Computed values

crystal; space group; case; method; density of states within about 0.4 eV of the Fermi energy [states/eV per atom]
Y3BiTe2; C2/m; Sc substituting for Y (site 2 of 2), 1 in 15; HSE; 0.394